Calculated properties

[PBE] ordered NiP₀.₅As₀.₅ [#38], Amm2 order with 50% unlike pairs (remark: doubtful: it includes the strain energy of another functional's geometry): total energy with respect to the Amm2 configuration with 39% unlike-atom pairs = -1.961 meV/atom